| Compound | Symmetry | System | Method | Remark | Result |
|---|---|---|---|---|---|
| NiAs-type CrTe(10-10) | - | 7.0 Å thick film | r²SCAN | - | density of states within about 0.2 eV of the Fermi level 0.198 states/eV per atom; spin polarisation near the Fermi level 99.17 %; largest spin moment on one atom 3.921 μB |
| InGaAlAsSb2 | Cm, #8 | - | MACE-MPA-0 (machine-learned potential) | - | volume 29.7 Å³ per atom |
| AuAg | Pmmn | (010) surface, 12.1 Å film | EAM (force field) | - | surface energy 1.03 J/m² |
| YCI | - | Vac_I (q = 0) center in a sheet, periodic cell with 24 atoms | GGA-PBE | - | density of states within about 0.4 eV of the Fermi level 0.282 states/eV per atom |
| B3 AlP | - | Vac_Al (q = 0) center, periodic cell with 54 atoms | DFT-LDA | doubtful: the moment doesn't fit the electron count, so bands are partly filled on this k-mesh | net spin moment of the cell 1.25 μB; largest spin moment on one atom 0.226 μB |
| Ge4SOSeTe | Pm, #6 | - | r²SCAN+rVV10 | - | density 5.006 g/cm³; mean distance to the nearest neighbour 2.322 Å; lattice constant a 4.958 Å; lattice constant b 3.638 Å; lattice constant c 10.04 Å; β of the conventional cell 93.18 ° |
| MgNiO2 | C2/m, #12 | H_i (q = 0) center, periodic cell with 24 atoms | B3LYP | doubtful | calculated widest gap near the Fermi level 2.443 eV; calculated gap between filled and empty levels 2.443 eV; net spin moment of the cell 9 μB; largest spin moment on one atom 1.714 μB |
| TaMoS3Se | P3m1, #156 | Vac_Mo (q = 0) center, pure-element reservoirs, 24-atom supercell | PBE+D3(BJ) | - | defect formation energy 6.73 eV |
| InAlAsSb(11-20) | R3m, #160 | 8.7 Å thick film | GGA-PBEsol | - | ionization potential 4.95 eV |
| La4Ti5Te3O24 | P1, #1 | Vac_Ti (q = 0) center (site 1 of 5), periodic cell with 36 atoms | GGA-PBE | - | net spin moment of the cell 2 μB; largest spin moment on one atom 0.622 μB |
| LuSiGeNbO8 | I-4m2, #119 | - | r²SCAN | - | hole mass (harmonic mean over directions) 3.752 m_e; shear modulus (Hill average) 97.28 GPa; Young's modulus (Hill average) 253.7 GPa; elastic constant C11 391.5 GPa; elastic constant C12 74.50 GPa; elastic constant C13 144.9 GPa |
| MgY2Ge2 | P4/mbm | Ca substituting for Y, 1 in 12 | GGA-PBE | - | lattice constant a 7.288 Å; lattice constant c 4.265 Å; mean distance from the doped site to its 15 nearest neighbours 3.398 Å; change in volume per atom 0.619 % |